Simulation summary

Calculations on Ta2BP (P63/mmc) with SCAN yield a density of states within about 0.4 eV of the Fermi energy of 0.214 states/eV per atom.

With DFT-HSE06, we obtain for Mo2N6V3Zr (P3m1, trigonal) a density of states within about 0.4 eV of the Fermi energy of 0.392 states/eV per atom.

With r2SCAN+SOC, we obtain for an In dopant on a Sn site (In_Sn) (11-fold site) in Sn5Sr3 (Cmcm, orthorhombic) (sublattice concentration 1/20) a density of states within about 0.4 eV of the Fermi energy of 0.391 states/eV per atom.

Calculations on Cu2Ga7Y3 (R-3m, rhombohedral) with DFT (LDA) yield a density of states within about 0.4 eV of the Fermi energy of 0.352 states/eV per atom.

With WC, we obtain for Rh2RuZr3 (P4/mmm, tetragonal) a density of states within about 0.4 eV of the Fermi energy of 0.811 states/eV per atom.

With DFT-PBEsol, we obtain for a neutral Pt vacancy (V_Pt) (site 1 of 4) in Pt9Sc2Zn (P4/mmm, tetragonal) (24-atom host supercell) a density of states within about 0.4 eV of the Fermi energy of 0.703 states/eV per atom.

With HISS, we obtain for AlZn3Zr4 (P4/mmm, tetragonal) a density of states within about 0.4 eV of the Fermi energy of 0.508 states/eV per atom.

Calculations on a neutral Si vacancy (8-fold site) in BaPd6Si4 (P-6m2) (33-atom cell) with r2SCAN+D3(BJ)+SOC yield a density of states within about 0.4 eV of the Fermi energy of 0.382 states/eV per atom.

Calculations on a neutral Pt vacancy (V_Pt) (next to 6 Se) in Pt3Se4 (R-3m, rhombohedral) (28-atom host supercell) with DFT-HSE06 yield a density of states within about 0.4 eV of the Fermi energy of 0.330 states/eV per atom.

With DFT-HSE06, we obtain for a Ni dopant on an Ag site (Ni_Ag) in AgBaPdSr (F-43m, cubic) (sublattice concentration 1/8) a density of states within about 0.4 eV of the Fermi energy of 0.430 states/eV per atom.

Calculations on a neutral Ni-on-Ga antisite (4-fold site) in Y2Ni4Ga3Si (P-4m2) (30-atom cell) with r2SCAN+rVV10 yield a density of states within about 0.4 eV of the Fermi energy of 0.629 states/eV per atom.

Calculations on neutral interstitial Hg (Hg_i) in HgYb (Pm-3m, cubic) (32-atom host supercell) with DFT-PBEsol (remark: doubtful: the average over energy may be far from the value at the Fermi level itself, and can even change the other way) yield a density of states within about 0.4 eV of the Fermi energy of 4.807 states/eV per atom.

With r2SCAN+rVV10, we obtain for Mg substituting for Ti in corundum-type Ti2O3 (R-3c) (1 in 16) a density of states within about 0.4 eV of the Fermi energy of 0.416 states/eV per atom.

With MS-PBEl, we obtain for a neutral Rh antisite on the Mg site (Rh_Mg) (next to 3 Rh) in Ba4CuMg2Rh (P-6m2, hexagonal) (32-atom host supercell) a density of states within about 0.4 eV of the Fermi energy of 0.875 states/eV per atom.

With r2SCAN+SOC, we obtain for a neutral Ta vacancy (V_Ta) in Si2Ta2W (P4/mbm, tetragonal) (30-atom host supercell) a density of states within about 0.4 eV of the Fermi energy of 0.466 states/eV per atom.

With DFT-r2SCAN, we obtain for PdAl4Si (R-3m) (remark: doubtful) a density of states within about 0.4 eV of the Fermi energy of 0.318 states/eV per atom.